First-principles data

phenacite-type Ge₃N₄(0001) slab, film thickness 6.2 Å; DFT (PBEsol); ionization potential (IP): 6.27 eV
ordered Ga₀.₅Al₀.₅As₀.₇₅P₀.₂₅ (space group Pm, #6); DFT (PBEsol); ΔEf: -0.40 eV per atom
Pb₂O₃(010) slab (space group Cmcm, #63), film thickness 5.5 Å; DFT (PBEsol); electron affinity (EA): 3.87 eV
ThCr2Si2-type Rh₂BaAs₂ (space group I4/mmm, #139), Cs-on-Ba substitution, 1/5 substitution; DFT (PBEsol); electronic density of states near the Fermi level (within about 0.4 eV): 0.613 states/eV per atom
ordered ScIn₀.₅Al₀.₅O₃ (space group R3, #146), neutral In vacancy, 40 atoms/cell; DFT (PBE); total magnetization of the cell: 2.998 μ_B; highest spin moment of any atom: 0.461 μ_B
CrMoAs2I2, sheet; DFT-LDA (remark: doubtful: the cells may differ in a second way, such as a distortion that only some of them made, so their differences needn't come from the stated change); workfunction: 4.47 eV
Mo2Ag2Cu (space group I4mm), neutral Ag-on-Cu antisite, 25-atom cell, from the pure elements; DFT (PBE); defect formation energy: 0.51 eV
WZ AlAs; DFT (PBEsol); a-axis length: 4.007 Å; unit-cell parameter c: 6.587 Å; density: 3.695 g/cm³; mean NN distance: 2.457 Å; shortest interatomic contact: 2.457 Å; vs expt.: AlAs (sphalerite, F-43m): density = 3.732 g/cm³ (293 K, X-ray density)
perovskite RbMnF3 (space group Pm-3m); DFT (PBE) (remark: not the ground state; doubtful); calculated VBM–CBM gap: 1.62 eV
ordered AlP₀.₄As₀.₆(100) slab (space group I4̄m2, #119), film thickness 5.9 Å; HSE06 hybrid DFT; electron affinity (EA): 4.88 eV
ordered Zr₀.₅Ti₀.₅Si(100) slab (space group Pmn2₁, #31), film thickness 3.7 Å; DFT (PBE); electronic density of states near the Fermi level (within about 0.2 eV): 0.734 states/eV per atom
ordered In₀.₅Ga₀.₅P₀.₅As₀.₅ (space group R3m, #160); PBE+D3(BJ) (remark: doubtful: it includes the strain energy of another functional's geometry); ΔEf: -0.21 eV per atom
HfTi2Nb3CN5 (space group Cm); MACE-MPA-0 (machine-learned potential); volume: 10.7 Å³/atom
hexagonal La2O3 (space group P-3m1), neutral La interstitial, 30-atom cell; r2SCAN0 (remark: doubtful); total magnetization of the cell: 0.000 μ_B; highest spin moment of any atom: 0.000 μ_B
GeAsSe, nanosheet; DFT (PBEsol); ionization potential (IP): 5.69 eV
FeCo, (110) film, about 8 Å thick; DFT (PBE); calculated VBM–CBM gap: 0.00 eV